DFT results

Compound & Symmetry & Case & Theory & Remark & Result \\
\hline
Nb2Co3Ag & Ama2 & - & DFT-r2SCAN & - & cell parameter a 7.799 Å; b 8.312 Å; c-axis lattice parameter 5.126 Å; D_calc 9.405 g/cm³; avg. NN distance rNN 2.441 Å; smallest interatomic separation 2.373 Å \\
Ta2NbSi2 & P4/mbm & (100) face, film 6.7 angstroms in thickness & DFT (LDA) & doubtful: it includes the strain energy of another functional's geometry & surface energy σ 2.97 J m⁻² \\
FeAs4 & C2/m & (110) face, film 10.5 angstroms in thickness & DFT-PBEsol & - & near-Fermi-level density of states (DOS, window half-width ≈ 0.2 eV) 0.478 states/eV per atom \\
Cs5CuAs2 & R-3m & Ba substituting for Cs (14-fold site), 1 in 20 & r2SCAN+D3(BJ) & - & total spin moment per cell 1 Bohr magnetons; highest spin moment of any atom 0.097 Bohr magnetons \\
Ta3W3Mo2 & Immm & - & PET-OMat-S (machine-learned potential) & without LO-TO splitting & highest Γ-point phonon frequency 239 cm-1 \\
In6AsSb5 & P4mm & Sn substitutional on In (next to 2 In and 8 Sb), 1/12 substitution & BEEF-vdW & doubtful & near-Fermi-level density of states (DOS, window half-width ≈ 0.4 eV) 0.466 states/eV per atom \\
Ca2AgN & Cmcm & - & DFT-HSE06 & doubtful: it includes the strain energy of another functional's geometry & formation energy per atom -0.58 eV per atom \\
orthorhombic AgCNS & - & Bi substitutional on Ag, 1/8 substitution & DFT (LDA) & doubtful: it includes the strain energy of another functional's geometry & substitutional energy 1.57 eV \\
Ca4GeTe2S3 & C2 & - & DFT-r2SCAN & doubtful & electron band mass 0.49 m0 \\
Sc3Ag3TeSe5 & P31m & - & DFT-PBEsol & - & bulk elastic modulus 72 GPa \\
AlBNP & R3m & neutral vacancy on the P sublattice, 64-atom supercell & TASK & doubtful: the moment doesn't fit the electron count, so bands are partly filled on this k-mesh & total spin moment per cell 0.778 Bohr magnetons; highest spin moment of any atom 0.149 Bohr magnetons \\
Zr2TaGe2 & P4/mbm & (101) face, film 9.9 angstroms in thickness & DFT-HSE06 & - & calculated VBM–CBM gap 0.00 eV \\
4H-SiC & P63mc & Ag substituting for Si (site 1 of 2), 2.78% Ag & DFT-PBEsol & doubtful: the moment doesn't fit the electron count, so bands are partly filled on this k-mesh & total spin moment per cell 1.106 Bohr magnetons; highest spin moment of any atom 0.171 Bohr magnetons \\
Sr2TcO4 & I4/mmm & - & DFT-HSE06 & doubtful: it includes the strain energy of another functional's geometry & formation energy per atom -2.33 eV per atom \\
LaZrTaN3 & P2_1/m & neutral vacancy on the La sublattice, 24-atom supercell & DFT-r2SCAN & - & near-Fermi-level density of states (DOS, window half-width ≈ 0.4 eV) 0.326 states/eV per atom \\
TiTaZnC & R3m & (11-20) surface, 4.6 Å film & GAM & - & near-Fermi-level density of states (DOS, window half-width ≈ 0.2 eV) 0.834 states/eV per atom \\
ordered Ta0.2Nb0.8Mn & P4/mmm & (101) face, film 11.9 angstroms in thickness & DFT-PBEsol & - & near-Fermi-level density of states (DOS, window half-width ≈ 0.2 eV) 0.806 states/eV per atom \\
TaIr8Al27 & Cm & close pair & DFT-PBEsol & - & near-Fermi-level density of states (DOS, window half-width ≈ 0.4 eV) 0.206 states/eV per atom \\
SrIr6SiAs3 & P-6m2 & - & r2SCAN+SOC & - & near-Fermi-level density of states (DOS, window half-width ≈ 0.4 eV) 0.398 states/eV per atom \\
KNaSmTaO5 & P4/nmm & (100) face, film 11.3 angstroms in thickness & DFT-PBEsol & doubtful: the cells may differ in a second way, such as a distortion that only some of them made, so their differences needn't come from the stated change & film thickness measured between the outermost atomic centers 12.15 Å \\
rock-salt PuAs & - & (001) face, film 11.5 angstroms in thickness & DFT-PBEsol & - & near-Fermi-level density of states (DOS, window half-width ≈ 0.2 eV) 4.106 states/eV per atom; spin polarisation near the Fermi level 98.75 %; highest spin moment of any atom 5.008 Bohr magnetons \\
Mn8Si & I4/mmm & - & DFT (LDA) & - & calculated VBM–CBM gap 0.00 eV \\
Zr3TaC2N2 & R-3m & neutral vacancy on the C sublattice, supercell size: 32 atoms, reference: pure elements & DFT-r2SCAN & - & energy of formation 1.44 eV \\
spinel Sc2MnS4 & - & neutral Li interstitial defect, 28-atom supercell & DFT-HSE06 & not the ground state; doubtful: the moment doesn't fit the electron count, so bands are partly filled on this k-mesh & calculated largest gap near EF 1.893 eV; calculated E_LUMO − E_HOMO 0.000 eV; total spin moment per cell 19.75 Bohr magnetons; highest spin moment of any atom 4.469 Bohr magnetons \\
Rb2ScSbTe4 & P2/m & - & mBEEF & - & electron band mass 0.24 m0 \\
VSi2 & P3_212 & Bi substitutional on vanadium, 1/9 substitution & PBEsol+DMFT & - & largest paramagnetic-state d-shell local moment at long times 0.228 Bohr magnetons; largest unscreened (instantaneous) d-shell local moment 1.856 Bohr magnetons \\
Ti3AlC & R-3m & Sn substitutional on Al, 1/7 substitution & DFT-HSE06 & - & near-Fermi-level density of states (DOS, window half-width ≈ 0.4 eV) 0.472 states/eV per atom \\
Cs2GeF2Cl4 & I4/mmm & Ga substituting for Ge, 1 in 4 & DD-PBE0 & - & highest spin moment of any atom 0.174 Bohr magnetons \\
CaAu2Si2 & I4/mmm & neutral vacancy on the Au sublattice, supercell size: 25 atoms, reference: pure elements & SOGGA & - & energy of formation 1.26 eV \\
CaPd2Au4 & I4/mmm & Cd substitutional on Au, 1/16 substitution & rev-vdW-DF2 & doubtful: it includes the strain energy of another functional's geometry & substitutional energy -0.21 eV \\
Y4Au5In & P4/mmm & (110) face, film 5.0 angstroms in thickness & PET-MAD-S 1.6 (machine-learned potential) & - & surface energy σ 0.94 J m⁻² \\
In10AlGaP12 & Cm & - & DFT-PBEsol & - & formation energy per atom -0.24 eV per atom \\